Calculated properties

## rutile GeO2 (P42/mnm), N on O's site next to a vacancy of O, charge 0, spin 1/2, about C2v symmetry, nucleus: Ge with 1 N at 1.80 Å and 4 O at 1.82 to 1.93 Å, 3.65 Å from the atom with the most spin, mean of 2 alike
DD-PBE0 on HSE06 geometries results
remark: this charge is never the stable one
quadrupole coupling eQVzz/h of ⁷³Ge: 65.0 MHz
net spin on the atom (in its Voronoi cell): 0.143 electrons